Calculated properties

formula	space group	functional	band gap Eg neglecting spin-orbit coupling (r2SCAN) [eV]
orthorhombic BiF3	-	r2SCAN	5.32
stenonite (Sr2Al(CO3)F5)	-	r2SCAN	6.36
C7H3Cl2NO	P-1	r2SCAN	3.28
C20H15OPS2	P-1, no. 2	r2SCAN	2.33